First-principles data

NaLi3Nb4O12 [R3, no. 146] by PBEsol -> formation energy referenced to the R3c phases of LiNbO3 and NaNbO3 14.06 meV per atom
NaLiNb2O6 [R3, no. 146] by SevenNet-l3i5 (machine-learned potential) -> formation energy referenced to the R3c phases of LiNbO3 and NaNbO3 13.31 meV per atom